Crystal & Space group & Functional & Permittivity at 633 nm (ε1) & Permittivity at 633 nm (ε2) \\
\hline
Sc$_{2}$BiP & R$\bar{3}$m & DFT-r2SCAN & 11 & 13 \\
Y$_{2}$Au$_{2}$Zn & P4/mbm & DFT-r2SCAN & -7.7 & 10 \\
Ca$_{3}$ScZn$_{4}$ & P4/mmm & DFT-r2SCAN & -2.9 & 8.2 \\
BiIn$_{4}$Te$_{3}$ & I4/mmm & r2SCAN+rVV10 & 4.4 & 20 \\
Pt$_{3}$Ag$_{2}$ & P$\bar{3}$m1 & DFT-r2SCAN & -12 & 15 \\
CsRh2As2 & I4/mmm & DFT-r2SCAN & 11 & 6.6 \\
Ti$_{2}$V$_{3}$Cr & R$\bar{3}$m & DFT-r2SCAN & -1.5 & 35 \\
Ni$_{5}$SiB & P4/mmm & DFT-r2SCAN & -4.7 & 25 \\
Sc$_{4}$Pt$_{2}$Zn$_{5}$ & P2/m & DFT-r2SCAN & -8.7 & 12 \\
YAg$_{2}$SnS$_{4}$ & P2/m & DFT-r2SCAN & 10 & 6.8 \\
UCo & I213 & DFT-r2SCAN & 5.4 & 45 \\
ZnSn$_{2}$Bi & R3m & r2SCAN+rVV10 & -23 & 19 \\
SrZnIn$_{6}$ & P4/mmm & DFT-r2SCAN & -8.7 & 26 \\
Sc$_{5}$Zn$_{2}$Ga$_{5}$ & Immm & DFT-r2SCAN & 0.19 & 23 \\
La$_{2}$Rh$_{4}$PtAs$_{3}$ & P$\bar{4}$m2 & DFT-r2SCAN & 0.47 & 19 \\
YCuP2 & Fmm2 & DFT-r2SCAN & 10 & 11 \\
Sc2HfRh3 & P4/mmm & DFT-r2SCAN & -3.5 & 10 \\
In$_{3}$S$_{4}$ & Fd$\bar{3}$m & DFT-r2SCAN & 3.7 & 0.22 \\
NbFe$_{4}$Al$_{3}$ & P4/mmm & DFT-r2SCAN & 10 & 18 \\
Sr$_{5}$Ge$_{7}$ & P$\bar{6}$2m & DFT-r2SCAN & 10 & 9.7 \\
InSn$_{2}$Bi & R3m & r2SCAN+rVV10 & -22 & 21 \\
Sc$_{2}$MnInC & P4/mmm & DFT-r2SCAN & 4.5 & 18 \\
Mn$_{2}$CrSi & Fm$\bar{3}$m & DFT-r2SCAN & 3.6 & 21 \\
Sr2Pd2In & Immm & DFT-r2SCAN & -5.5 & 9.3 \\